GGA-PBEsol gives Li2ZnSiS2Te2 (space group C2) (remark: without LO-TO splitting) a highest zone-center phonon of 502 cm-1.
optB88-vdW predicts that scheelite CaWO4 (-2% uniaxial strain along [001]) has a computed smallest direct gap of 3.846 eV.